Simulation summary

With DFT-r2SCAN, we obtain for Ga4CuNi5 in P4/mmm a ρλ figure of merit along the worst transport axis of 13.8 ×10⁻¹⁶ Ω m². Calculations on NbV5C3 in C2/m with DFT-r2SCAN yield a ρλ figure of merit along the worst transport axis of 14.0 ×10⁻¹⁶ Ω m². With DFT-r2SCAN, we obtain for Mg3RuO6 in R-3 a ρλ figure of merit along the worst transport axis of 52.5 ×10⁻¹⁶ Ω m² and a spin polarization of the current of 100 %. Calculations on ZnPd3Ca3 in Cmcm with DFT-r2SCAN yield a ρλ figure of merit along the worst transport axis of 24.3 ×10⁻¹⁶ Ω m². With DFT-r2SCAN, we obtain for Pd3RhHf4 in Pm a ρλ figure of merit along the worst transport axis of 18.2 ×10⁻¹⁶ Ω m². With DFT-r2SCAN, we obtain for Au14PtPd in Amm2 a ρλ figure of merit along the worst transport axis of 13.2 ×10⁻¹⁶ Ω m². With r2SCAN+rVV10, we obtain for GaY4Te3 in Cmmm a ρλ figure of merit along the worst transport axis of 30.0 ×10⁻¹⁶ Ω m². Calculations on Au2Pt2La7 in Imm2 with DFT-r2SCAN yield a ρλ figure of merit along the worst transport axis of 39.5 ×10⁻¹⁶ Ω m² and a spin polarization of the current of 7 %.